DFT results

1. Zr2MnFe3 (R-3m): r2SCAN ε″ (interband, 0.5 eV) 40, ε″ (interband, 0.75 eV) 45, ε″ (interband, 1 eV) 46, ε″ (interband, 1.25 eV) 35, ε″ (interband, 1.5 eV) 35, ε″ (interband, 2 eV) 28